Calculations on PrMoO4Cl in P2_1/c, #14 with r2SCAN meta-GGA yield a n(Cl 3p) per atom summed over filled states of 5.5 and a DOS-weighted average of E − E_VBM over occupied Cl 3p states of -1.28 eV.
Calculations on Zr2Ru5SiB2 in P4/mbm, #127 with HSE06 hybrid DFT yield a calculated VBM–CBM gap of 0.0 eV.
With r2SCAN+U+rVV10 shifted to the HSE06 gap, we obtain for Ti2IBr3 in Pmn2_1, #31 a calculated offset of the absorption onset above the band gap of 0.13 eV, a direct absorption onset at α = 10 μm⁻¹ of 3.69 eV, an absorption coefficient at 589 nm from direct transitions of 0.00 per μm and an ideal PCE at 0.5 μm absorber thickness (direct transitions only) of 7.5 %.
Calculations on (NH4)2Cu(PO3F)2·2H2O in C2/m with r2SCAN+rVV10 shifted to the HSE06 gap yield a direct absorption onset at α = 1 μm⁻¹ of 5.37 eV, a calculated offset of the absorption onset above the band gap of 1.06 eV, a direct absorption onset at α = 10 μm⁻¹ of 5.40 eV, an absorption coefficient at 589 nm from direct transitions of 0.00 per μm and an ideal PCE at 0.5 μm absorber thickness (direct transitions only) of 0.0 %.
Calculations on Lu3NiGa5 in P-62m, #189 with r2SCAN meta-GGA yield a density of electronic states at ε_F of 0.23 per eV per atom.
With r2SCAN meta-GGA, we obtain for Y3In in P6_3/mmc, #194 a Re(ε) at 633 nm of -1.3 and an ε″(633 nm) of 16.
With r2SCAN meta-GGA, we obtain for GaSiP3 in Pnma, #62 a volume-normalized absorption cross section of a small nanosphere in water (400–700 nm) of 5.1 μm²/μm³ and a volume-normalized absorption cross section of a small nanosphere in water (700–1350 nm) of 0.63 μm²/μm³.
With r2SCAN meta-GGA, we obtain for Nb6MnIn in Pm-3 a R(450 nm) of 59 %, a R(550 nm) of 62 %, a R(633 nm) of 65 % and a R(650 nm) of 65 %.
Calculations on Cs4AsH in C2/c, #15 with r2SCAN+rVV10 yield a conduction-band effective mass of 0.45 m_0.
With r2SCAN meta-GGA, we obtain for Ac2PH2I in P-3m1 a cell volume per atom of 24 Å³/atom.
Calculations on Sr2Ge2Bi in Cmmm with r2SCAN+rVV10 yield a Sr 4d partial density of states at the Fermi level per eV per Sr atom of 0.31, a Ge 4s partial density of states at the Fermi level per eV per Ge atom of 0.040, a Ge 4p partial density of states at the Fermi level per eV per Ge atom of 0.31, a Bi 6s partial density of states at the Fermi level per eV per Bi atom of 0.033 and a Bi 6p partial density of states at the Fermi level per eV per Bi atom of 0.51.
With r2SCAN+U, we obtain for NaCoAsO4 in R-3, #148 an effective density of states in the valence band at 300 K of 1.4e+21 cm^-3, an E(VB) − E(VB−1) in the spin channel of the valence-band maximum of 0.29 eV and an energy separation between the spin-up and spin-down valence-band maxima of 0.26 eV.